compound & space group & system & method & remark & substitution energy [eV] \\
\hline
Ba2SiSe4 & P21/m & tin-for-silicon substitution (Sn(Si)), 1 in 4 & WC & doubtful: it includes the strain energy of another functional's geometry & 1.00 \\
TiCoSi & P-62m & lithium-for-cobalt substitution (Li(Co)), 1 in 9 & GGA-PBEsol & - & 1.37 \\
Cd2ZnSe3 & Imm2 & As substituting for Se (next to 2 Cd and 2 Zn), 1 in 15 & BEEF-vdW & doubtful: it includes the strain energy of another functional's geometry & 2.01 \\
Ti3InAl2 & P4/mmm & molybdenum-for-titanium substitution (Mo(Ti)) (next to 8 Al and 4 Ti), 1 in 12 & GGA-PBEsol & - & 0.47 \\